* Mg_Sc at the Σ11 (113)[1-10] STGB in L1₂ Al3Sc, solute coverage of 1.81 nm⁻²: r2SCAN minimum Mg–Al separation 2.82 Å, minimum Mg–Sc separation 2.87 Å, q_Bader(Mg solute) 1.49 e, Δδn (normal expansion, relative to clean GB) -0.04 Å